First-principles data

Within r²SCAN+rVV10, Ca2IrAl (space group #160) is found to have a computed band gap of 0.00 eV.

Sr3IrGa3 (space group C2/m) was studied in r²SCAN, where its single-crystal elastic constant C44 equals 29.2 GPa, its single-crystal elastic constant C55 equals 25.8 GPa, its single-crystal elastic constant C66 equals 17.4 GPa, its single-crystal elastic constant C15 equals 0.4 GPa, its single-crystal elastic constant C25 equals 6.3 GPa and its single-crystal elastic constant C35 equals -0.1 GPa.